DFT results

Li2BaNd2Sc2Te6 in R-3m, #166 / r2SCAN / color coordinate difference a* − b*: 31
BaPt5Si in P4/mmm, #123 / PBEsol / density ρ: 15.51 g/cm3 / energy relative to competing phases: 314 meV atom⁻¹ / DOS(E_F): 0.48 per eV per atom
Cs2MnZrTa2O6F6 in C2/m, #12 / r2SCAN+U+rVV10 (remark: the magnetic order is undecided) / largest atom-resolved magnetic moment: 4.22 μ_B / spontaneous magnetization: 0.00 T / energy gain of the FM state over the most stable alternative spin configuration: 0.0 meV per magnetic atom
Sn2SbTe in R-3m, #166 / r2SCAN / middle principal plasma frequency normalised by the highest: 1 / flat-surface absorptance averaged over the solar spectrum: 26 % / light transmittance τ_v of a layer of thickness 10 nm under daylight illumination: 12 % / Q_LSP (−ε′/ε″) at 532 nm: 0.78 / R(532 nm): 75 % / reflectance difference between polarizations at 532 nm: 1 points
Li7Cu3AlGe4 in P-43m, #215 / r2SCAN+rVV10 / reflectance difference between polarizations at 633 nm: 0 points / color coordinate difference a* − b*: 37
ZnHfF6 in Fm-3m, #225 / PBE0 / static dielectric constant: 6.3
Cu2Ta4O11 in C2/c, #15 / r2SCAN+U / G-modulus: 49 GPa / modulus of elasticity: 134 GPa
infinite-layer SrFeO2 in P4/mmm, #123 / r2SCAN+U / G-modulus: 68 GPa / modulus of elasticity: 170 GPa
Hf(TeO3)2 in P2_1/c, #14 / r2SCAN+rVV10 / formation enthalpy: -1.98 eV atom⁻¹
Si3O6At in C2/m, #12 / G0W0 with the Bethe-Salpeter equation (from r2SCAN) / calculated optical bandgap at the G0W0/BSE level: 1.97 eV / lowest zero-momentum exciton energy E_X (G0W0/BSE): 2.01 eV / binding energy of the lowest-lying singlet exciton with one-shot GW energies: 2.42 eV
Ge2As2S7 in Pna21 / r2SCAN / calculated band gap: 2.64 eV
ZrGeO4 in I41/amd, temperature: 300 / Boltzmann equation in PET-MAD, on a structure that the potential relaxed and DFT didn't / coherence (tunnelling) conductivity normalised to total κ_L at room temperature (BTE, MLIP force constants): 3.03 % / MLIP-BTE ratio of four-phonon to total scattering for heat-conducting modes at room temperature: 4.4 % / phonon mean free path at 50% cumulative lattice thermal conductivity at room temperature (BTE, machine-learning potential): 38.3 nm / lattice contribution to the a-axis thermal conductivity at room temperature (MLFF + BTE): 14.27 W/m·K / b-axis lattice thermal conductivity at room temperature (machine-learned interatomic potential, phonon BTE): 14.27 W/m·K / κ_L,c(300 K) from MLIP + phonon BTE: 19.80 W/m·K
W3Sb in Pm-3n / r2SCAN+rVV10 / mean atomic volume: 16.6 Å³ per atom
Nb4O3N in Pm-3m, #221 / r2SCAN, from the optical spectrum / ω_p,intra: 4.49 eV
Li5Sr3Si4 in P-6, (21-30) surface / r2SCAN+rVV10 (remark: perhaps lowered by a distortion) / surface energy γ: 0.34 J/m²
Ni5O8 in C2/m, #12 / r2SCAN+U / density ρ: 5.24 g/cm3 / energy relative to competing phases: 88 meV atom⁻¹